Simulation summary

Q: What does HISS give for the (100) surface of tetragonal InGaAs2 [P-4m2, No. 115] (14.5 Å slab)?
A: The computed band gap is 1.44 eV.
As measured, Ga0.5In0.5As (alloy, F-43m) has a band gap of 0.72 eV (polycrystal, 300 K, direct, n = 5e16 to 2.5e18 cm-3, photoconductivity).

Task: estimate the r2SCAN result for Pt substituting for Fe (site 3 of 4) in Mg3NbFe8 [Cm] (1 in 24).
Answer: a-axis length 8.604 Å, b 4.922 Å, lattice parameter c 8.510 Å, avg. dopant–NN distance (6 neighbors) 2.550 Å and per-atom volume change ΔV/V_0 1.269 %